Ti6AuGa5 (Immm), (001) surface, 17.7 Å film | r2SCAN+SOC | calculated electronic band gap: 0.00 eV
monoclinic CaCdI₄ (C2/m, monoclinic), nanosheet, 1 layer | GW (G0W0@r2SCAN) | calculated electronic band gap: 5.00 eV
CaIr2SiGe (I4mm), (100) surface, 6.2 Å film | PBEsol | workfunction: 4.43 eV
monoclinic MgMnF₄ (001) surface (C2/c, monoclinic), 7.3 Å film | r2SCAN+rVV10 | VBM depth below vacuum: 6.34 eV
tetragonal La₄AgZn₃ (P4/mmm, tetragonal), Sc incorporated on the La sublattice (ScLa) (next to 4 Ag, 6 La and 4 Zn), 1 in 16 | HSE03 | DOS within ~0.4 eV of E_F: 0.852 states/eV per atom
monoclinic scandium digermanide (C2/c, monoclinic), Si incorporated on the Ge sublattice (SiGe) (site 2 of 3), 1 in 32 | PET-MAD-S 1.6 (machine-learned potential) | substitution energy: 0.08 eV
rock-salt yttrium monosulfide (001) surface, 8.2 Å film | r2SCAN | avg. NN distance r_NN: 2.676 Å | distance between the top and bottom atomic planes of the slab: 5.879 Å | minimum interatomic distance: 2.573 Å
orthorhombic HfNb₃CN₂ (Imm2, orthorhombic) | PBEsol | Debye temperature Θ_D from the average sound velocity: 570.7 K